DFT results

Compound, Theory, Remark, Result
Pnma BeAl2O4(101) on Pna21 ZnSiN2(010), r²SCAN+rVV10, -, separation work 2.10 J/m^2; closest atomic contact across the interface 1.66 Å; interface dipole -0.941 eV
"C49 ZrSi₂(010)/rhombohedral PrAlO₃(011̄2), lattice match 3", r²SCAN+rVV10, -, closest atomic contact across the interface 1.98 Å
tetragonal Sr₂TiO₄(001) covered by β′-NbRu(101), r²SCAN+rVV10 with HSE06 band edges, this method failed a lab check: a barrier's change between two metals on one substrate, n-SBH -0.0190 eV; p-SBH 3.55 eV
CuZn(110) coating on ZrN(110), r²SCAN+rVV10, -, ideal work of separation (W_sep) 2.71 J/m^2; interfacial work of adhesion (bounded above by 2γ of the metal) 2.71 J/m^2; equilibrium wetting angle θeq 47.5 °; equilibrium interfacial distance d0 2.30 Å
"TiO₂(101) [I4₁/amd]/orthorhombic MoO₃(100), lattice match 2", r²SCAN+rVV10, -, separation work 0.319 J/m^2; closest atomic contact across the interface 2.39 Å; interface dipole 0.635 eV
AlN/Al0.5Ga0.5N on AlN(0001), HSE06 with spin–orbit coupling, -, CBM of Al₀.₅Ga₀.₅N relative to AlN -0.822 eV; calculated bandgap of AlN 5.64 eV; calculated bandgap of Al₀.₅Ga₀.₅N 4.37 eV
cubic ScNiSb(110)/rock-salt MgO(100), r²SCAN+rVV10, -, separation work 0.772 J/m^2; closest atomic contact across the interface 2.27 Å; interface dipole 1.87 eV
cubic Ba₂MgWO₆(110)/tetragonal AlGaAs₂(112) [zincblende (110)], r²SCAN+rVV10, -, separation work 0.970 J/m^2; closest atomic contact across the interface 1.80 Å; interface dipole -1.62 eV
SnS/PtTe₂ bilayer, r²SCAN+rVV10, -, interfacial binding energy (Eb) 20.4 meV Å⁻²; interlayer distance d 3.39 Å; interface dipole -0.133 eV
P-6m2 LiPd(10-10) on I-42d ZnCN2(110), r²SCAN+rVV10, -, closest atomic contact across the interface 2.01 Å; interface dipole -0.591 eV
rhombohedral NiTiO₃(0001)/trigonal BaMg₂Bi₂(0001) junction, r²SCAN+rVV10 with HSE06 band edges, -, VBM of NiTiO₃ relative to BaMg₂Bi₂ -3.20 eV; CBM of NiTiO₃ relative to BaMg₂Bi₂ 0.392 eV
cubic TiC(100)/orthorhombic FeAl₆(100), r²SCAN+rVV10, -, separation work 2.60 J/m^2; closest atomic contact across the interface 2.00 Å; contact potential difference Φ(TiC) − Φ(FeAl₆) 0.656 eV
Ni(001) coating on NbN(001), r²SCAN+rVV10, -, ideal work of separation (W_sep) 3.01 J/m^2; interfacial work of adhesion (bounded above by 2γ of the metal) 3.01 J/m^2; equilibrium wetting angle θeq 88.0 °; equilibrium interfacial distance d0 2.01 Å
film of Ni₃Bi on HfO₂, r2SCAN meta-GGA, a learned potential made the glass, vacuum work function of the electrode cleaved from the insulator 4.03 eV; unrelaxed work of separation 0.346 J/m^2
fcc Al(100)/antiperovskite Ti₃InN(100), r²SCAN+rVV10, -, separation work 2.98 J/m^2; closest atomic contact across the interface 2.06 Å; contact potential difference Φ(Al) − Φ(Ti₃InN) 0.678 eV
tetragonal Cu₂HgGeS₄(103) covered by α2-Ti₃Al(0001), r²SCAN+rVV10 with HSE06 band edges, this method failed a lab check: a barrier's change between two metals on one substrate, n-SBH 0.519 eV; p-SBH 0.564 eV